First-principles data

When the bond scission of adsorbed MoOI3 that gives MoOI2* and I* on molybdenum (110) is calculated with optB88-vdW//rev-vdW-DF2 (remark: the same calculation in rev-vdW-DF2 missed its lab check; the barrier may be too low, as DFT didn't follow the whole path), the activation barrier from the adsorbed reactant is 0.19 eV.

We ran rev-vdW-DF2 on the reaction Me-amd* → CH3NC(CH2)NCH3* + H* on Si-terminated CoSi2(111) (Me-amd: N,N'-dimethylacetamidinate) (remark: this method missed its lab check) and found that its activation barrier from the adsorbed reactant is 0.87 eV.

When the reaction SiH2I2* → SiHI2* + H* on Si-terminated C49-TiSi2(021) (axes a < c < b) is calculated with optB88-vdW//rev-vdW-DF2 (remark: the same calculation in rev-vdW-DF2 missed its lab check; it probably has a faster way to split; the saddle is mainly another motion than the bond's breaking; further bonds break past the saddle), the activation barrier from the adsorbed reactant is 0.25 eV and the energy of the transition state relative to the gas-phase reactant is -0.34 eV.

When the reaction Rh(acac)(cod)* → Rh(cod)* + acac* on Rh(211) (acac: acetylacetonate, cod: 1,5-cyclooctadiene) is calculated with RPBE//rev-vdW-DF2 (remark: DFT didn't follow the whole path), the activation barrier from the adsorbed reactant is 0.17 eV and the energy of the transition state relative to the gas-phase reactant is 0.27 eV.